Simulation summary

a single Mo adatom on Cu(100) covered by one pseudomorphic Co layer was studied in DFT (PBEsol) (remark: the same calculation in r2SCAN+rVV10 missed its lab check on metal adatoms; the added element's arrangement is assumed; one such structure, met by chance), where its adsorption energy from the free atom, once it has entered or rearranged the surface equals -6.096 eV.